Within HSEsol, Ba2CaRuFe2O9 in P-3m1 (remark: doubtful: it includes the strain energy of another functional's geometry) is found to have a Ba₃RuFe₂O₉–Ca₃RuFe₂O₉ mixing energy (P3̄m1 endmembers as reference) of 8.968 meV atom⁻¹.